First-principles data

| formula | space group | system | functional | remark | result |
|---|---|---|---|---|---|
| BaCuAlSi₂ (100) | I-4m2, No. 119 | d_slab = 6.5 Å | HSE06 hybrid DFT | doubtful: the average over energy may be far from the value at the Fermi level itself, and can even change the other way | electronic DOS in a window of about ±0.2 eV centered on the Fermi energy 0.319 states/eV per atom |
| Fe2AlSi | P4/mmm | (110) surface, 3.9 Å film | HISS | - | electronic DOS in a window of about ±0.2 eV centered on the Fermi energy 0.185 states/eV per atom; highest spin magnetic moment among all atomic sites 2.900 Bohr magnetons |
| Zr₂IrZn | P2₁/m, No. 11 | - | DFT-LDA | - | electronic DOS in a window of about ±0.2 eV centered on the Fermi energy 0.516 states/eV per atom |
| MgZn₂ (001) | C2/c, No. 15 | d_slab = 4.8 Å | r2SCAN meta-GGA | - | electronic DOS in a window of about ±0.2 eV centered on the Fermi energy 0.424 states/eV per atom |
| Nb₃B₂ (101) | P4/mbm, No. 127 | d_slab = 8.7 Å | HISS | - | electronic DOS in a window of about ±0.2 eV centered on the Fermi energy 0.358 states/eV per atom |
| Ta3MoGa2C2 | P3m1 | - | HSE06 hybrid DFT | - | electronic DOS in a window of about ±0.2 eV centered on the Fermi energy 0.321 states/eV per atom |
| TiAl₆ (100) | C2/m, No. 12 | d_slab = 9.5 Å | r2SCAN meta-GGA | - | electronic DOS in a window of about ±0.2 eV centered on the Fermi energy 0.529 states/eV per atom |
| Co4Ni | I4/m | (110) surface, 7.7 Å film | DFT (PBEsol) | - | electronic DOS in a window of about ±0.2 eV centered on the Fermi energy 1.149 states/eV per atom; spin polarization ratio near the Fermi energy -68.38 %; highest spin magnetic moment among all atomic sites 1.913 Bohr magnetons |
| V3W2Mo3 | Immm | - | DFT-LDA | - | electronic DOS in a window of about ±0.2 eV centered on the Fermi energy 0.544 states/eV per atom |
| Ca5Ag | C2/m | (100) surface, 12.1 Å film | vdW-DF3-opt2 | doubtful | electronic DOS in a window of about ±0.2 eV centered on the Fermi energy 1.286 states/eV per atom |
| Pt₂AuSn₄ | - | (0001) slab, ≈9-Å-thick layer with the outermost Sn substituted by Al, indices in the ordered crystal's lattice basis | HSE06 hybrid DFT | doubtful | electronic DOS in a window of about ±0.2 eV centered on the Fermi energy 0.463 states/eV per atom |
| MgRuO4 | P21/c | (001) surface, 7.5 Å film | r2SCAN meta-GGA | - | electronic DOS in a window of about ±0.2 eV centered on the Fermi energy 0.799 states/eV per atom |